DFT results

* HgAsSb (P3m1): GGA-PBEsol bulk elastic modulus 43 GPa
* TiRhPtCu (Pmmm), at a pressure of 6 GPa: MACE-MPA-0 (machine-learned potential) cell volume per atom 13.8 A^3/atom
* Ga2ZnN (Cmcm): GGA-PBEsol cell volume per atom 13.3 A^3/atom
* MgCd2Te3 (Cc), +1% uniaxial strain parallel to [010]: EV93 m_h* (harmonic average over directions) 0.348 m₀